DFT results

Crystal & Symmetry & Case & Method & Remark & Result \\
\hline
chromium aluminum phosphide (Cr6AlP) & #200 & substitutional bismuth impurity at the phosphorus site (Bi(P)), 1 of 4 replaced & HSE & - & average DOS within approximately ±0.4 eV of the Fermi level 0.492 states/eV per atom \\
iron cobalt germanide (Fe2CoGe) & #216 & - & r²SCAN & - & average DOS within approximately ±0.4 eV of the Fermi level 0.576 states/eV per atom; spin polarization ratio near the Fermi energy -25.47 %; largest local spin magnetic moment μ_spin 2.802 μ_B \\
HfSnPt2Se8 & P-1 & Ga substituting for Sn, 1 in 4 & HISS & - & average DOS within approximately ±0.4 eV of the Fermi level 0.109 states/eV per atom \\
Ti3Ta3GeSi2 & #189 & - & GGA-PBEsol & - & average DOS within approximately ±0.4 eV of the Fermi level 0.778 states/eV per atom; Voigt–Reuss–Hill shear modulus 93.07 GPa; VRH-averaged elastic modulus E 239.6 GPa; elastic constant C11 305.9 GPa; elastic constant C12 115.8 GPa; elastic constant C13 146.9 GPa \\
titanium aluminum carbide 312 MAX phase & - & substitutional gold impurity at the aluminum site (Au(Al)), dopant: Au, 25% & optB88-vdW & - & average DOS within approximately ±0.4 eV of the Fermi level 0.391 states/eV per atom \\
SrCa2Zn9 & C2/m & Hg substituting for Zn (site 3 of 3), 1 in 27 & HISS & - & average DOS within approximately ±0.4 eV of the Fermi level 0.332 states/eV per atom \\
pentatungsten trisilicide (W5Si3) & #15 & - & AM05 & - & average DOS within approximately ±0.4 eV of the Fermi level 0.597 states/eV per atom \\
intermetallic Nb3Rh & #223 & substitutional gold impurity at the rhodium site (Au(Rh)), dopant: Au, 6.25% & GGA-PBEsol & - & average DOS within approximately ±0.4 eV of the Fermi level 0.908 states/eV per atom \\
Pt3Al & I4/mcm & Li substituting for Al, 25% Li & WC & - & average DOS within approximately ±0.4 eV of the Fermi level 0.663 states/eV per atom \\
ZrCoZn4 & Pmma & neutral Co vacancy, 24-atom cell & GGA-PBEsol & - & average DOS within approximately ±0.4 eV of the Fermi level 0.549 states/eV per atom \\
USbTe & #129 & neutral vacant antimony site (Va(Sb)), simulation box of 24 atoms & PBEsol+SOC & - & average DOS within approximately ±0.4 eV of the Fermi level 1.914 states/eV per atom; largest local spin magnetic moment μ_spin 1.986 μ_B; maximum magnitude of the site-projected orbital moment 2.964 μ_B \\
NbRuCoAl & P4mm & - & r2SCAN+rVV10 & not the ground state & average DOS within approximately ±0.4 eV of the Fermi level 0.457 states/eV per atom; spin polarization ratio near the Fermi energy 37.11 %; largest local spin magnetic moment μ_spin 1.709 μ_B \\
hafnium niobium titanium carbide (HfNbTi3C5) & #160 & substitutional zirconium impurity at the titanium site (Zr(Ti)) (site 3 of 3), 1 of 12 replaced & r²SCAN & - & average DOS within approximately ±0.4 eV of the Fermi level 0.211 states/eV per atom \\
Zr3GeN & #63 & substitutional scandium impurity at the zirconium site (Sc(Zr)) (14-fold site), 1 of 18 replaced & mBEEF & - & average DOS within approximately ±0.4 eV of the Fermi level 0.468 states/eV per atom \\
intermetallic NiCu3 & #12 & neutral helium interstitial (He(i)), simulation box of 32 atoms & GGA-PBEsol & doubtful: it relaxed to a cell whose proportions differ from the given one's by over 8% & average DOS within approximately ±0.4 eV of the Fermi level 0.476 states/eV per atom \\
Ir2ZnAl & P4/mmm & neutral Ir vacancy, 32-atom cell & r2SCAN+D3(BJ)-ATM & - & average DOS within approximately ±0.4 eV of the Fermi level 0.317 states/eV per atom \\
iron aluminum germanide (Fe2AlGe) & #221 & - & r2SCAN+rVV10 & - & average DOS within approximately ±0.4 eV of the Fermi level 0.859 states/eV per atom \\
intermetallic TiTa2Nb6 & #12 & neutral vacant tantalum site (Va(Ta)), simulation box of 36 atoms & r²SCAN & - & average DOS within approximately ±0.4 eV of the Fermi level 1.328 states/eV per atom \\
Y4PtSe2S & #10 & substitutional hafnium impurity at the yttrium site (Hf(Y)) (next to 2 Pt, 1 S and 3 Se), 1 of 16 replaced & rev-vdW-DF2 & - & average DOS within approximately ±0.4 eV of the Fermi level 0.542 states/eV per atom \\
niobium gallium carbide MAX phase & #194 & substitutional scandium impurity at the niobium site (Sc(Nb)), 1 of 16 replaced & EV93 & - & average DOS within approximately ±0.4 eV of the Fermi level 0.384 states/eV per atom \\
niobium aluminum carbide (Nb4AlC3) & #194 & substitutional oxygen impurity at the carbon site (O(C)) (site 1 of 2), dopant: O, 16.7% & GGA-PBEsol & - & average DOS within approximately ±0.4 eV of the Fermi level 0.396 states/eV per atom \\
intermetallic Ta2Pd & #69 & substitutional niobium impurity at the tantalum site (Nb(Ta)), 1 of 18 replaced & r2SCAN-L & - & average DOS within approximately ±0.4 eV of the Fermi level 0.783 states/eV per atom \\
Hf3Ir2CuAl3 & P31m & In substituting for Ir, 1 in 6 & HSE & - & average DOS within approximately ±0.4 eV of the Fermi level 0.257 states/eV per atom \\
Cs4O5At & #79 & substitutional fluorine impurity at the oxygen site (F(O)) (site 2 of 2), 1 of 15 replaced & r²SCAN & - & average DOS within approximately ±0.4 eV of the Fermi level 0.198 states/eV per atom \\